DFT results

- C₁₈H₄Br₄N₄S₄ (P1̄, No. 2): r2SCAN+D3(BJ) (remark: doubtful) electron effective mass 1.34 m_e
- CdHgSTe (P3m1), +1.5% biaxial strain in the (11-20) plane, other dimensions held: r2SCAN energy relative to the unstrained cell 3.964 meV/atom, mean in-plane stress, positive in tension 1.496 GPa